amorphous HfO2 surface with an OH density of 6.7 nm⁻², reaction [C3H7O]* + HfCl4 → Cl* + [C3H7O]HfCl3 at a full inhibitor layer of isopropanol (bound by iPrOH + OH* → C3H7O* + H2O; 5.0 per nm²), supercell area of 1.19 nm² by r2SCAN+rVV10 (remark: one patch of a glass that a learned potential made; other bonds change too) → TS Hf···O distance, shorter reacting contact 1.88 Å, TS Hf···O distance, longer reacting contact 5.04 Å, TS Cl···Hf distance, shorter reacting contact 2.57 Å, TS Cl···Hf distance, longer reacting contact 3.17 Å